Simulation summary

Compound & Space group & System & Theory & Remark & Electron effective mass [m_e] & observed \\
\hline
In$_{2}$AlP$_{2}$As & Imm2 & on the lattice of In2GaP2As & GGA-PBE & - & 0.07 & - \\
CdZnSn$_{4}$O$_{10}$ (cadmium zinc tin oxide) & Amm2 & - & PBEsol+U & - & 0.19 & - \\
ScInAlGaO$_{6}$ & R3 & -0.75% biaxial strain in the (0001) plane & vdW-DF & - & 0.36 & - \\
LiBSiO$_{4}$ & I$\bar{4}$ & on the lattice of LiBGeO4 & GGA-PBE & - & 0.56 & - \\
Pb2ZrTiO6 & Amm2 & +1% uniaxial strain along [010] & GGA-PBE & doubtful & 1.10 & - \\
SiO2 & C2/c & +0.8% biaxial strain in the (010) plane & GGA-PBE & - & 0.54 & SiO2 (amorphous): electron mass 0.5 m_e (film, tunnelling effective mass, thermally grown thin oxide, Fowler-Nordheim tunnelling) \\
Na$_{2}$Ba$_{2}$H$_{3}$F$_{3}$ & P$\bar{4}$m2 & at 3 GPa & mBJ & - & 1.06 & - \\
HfZr$_{3}$O$_{8}$ (hafnium zirconium oxide) & I$\bar{4}$2m & - & rVV10 & - & 0.82 & - \\
Zr2N2S & P63/mmc & - & GGA-PBE & - & 0.42 & - \\
ScAlGaN$_{3}$ (scandium aluminum gallium nitride) & P3m1 & - & GGA-PBE & - & 0.47 & - \\
PbTiN$_{2}$ (lead titanium nitride) & P4/nmm & - & vdW-DF & doubtful: the gap is so narrow that the bands may be inverted & 0.33 & - \\
SnSi2O6 & C222 & on the lattice of GeSi2O6 & mBJ & - & 0.88 & - \\